Calculated properties

Crystal & System & Theory & Remark & Result \\
\hline
AB-type thermal ALD of W on the W(110) surface with A = WF6 and B = AlH3(N(CH3)3) & doses: 10 Pa for 2 s then 100 Pa for 10 s, with 5 s purges & a mean-field microkinetic model on optB88-vdW//rev-vdW-DF2 (worse than guessing on published processes) & this model missed its lab check; some by-products' volatility is assumed; saturation is unsure, as dense layers rebuild the surface; the cycles deposit an excess of the co-reactant's metal, off the film's composition, with solid WC favoured; the co-reactant alone keeps depositing its own metal; the outcome rests on a by-product's vapour pressure, which is very unsure; the cycles swing, perhaps falsely, and their mean is taken & net growth per cycle (GPC) of W at 300 °C 0.53 atoms/nm² \\
thermal ALD of WSi2 on Si-terminated tetragonal WSi2(112) from WO2Cl2, then SiH3N(CH3)2 & doses: 10 Pa for 2 s then 100 Pa for 10 s, with 5 s purges & a mean-field microkinetic model on rev-vdW-DF2 (worse than guessing on published processes) & this model missed its lab check; some by-products' volatility is assumed; saturation is unsure, as dense layers rebuild the surface; no growth of WSi2, with solid SiO2 favoured; that may be false, as this functional puts deposition too far uphill & net growth per cycle (GPC) of W at 100 °C 0.0050 atoms/nm² \\